Computed values

When a Hf atom (in C4H13HfN2O; bonded to O and 2 N, and to 2 O of the surface) of the adsorbed product of the step O-Hf(NMe2)3* + H2O → O-Hf(NMe2)2(OH)* + HNMe2 (earlier: Hf(NMe2)4 binds at O-H and loses NMe2 as HNMe2) on HfO2(-111) (monoclinic, hydroxylated, 2.3 terminal OH nm⁻² + 2.3 bridging OH nm⁻²) (adsorbed at an areal density of 0.76/nm²) is calculated with HSE06 ΔSCF on r2SCAN+rVV10 geometries (remark: not checked against measurements; the product may have lower forms; less sure for a transition metal in a compound), the Hf 4f7/2 BE shift vs. Hf coordinated by 4 N in a free TDMAH molecule is 0.73 eV.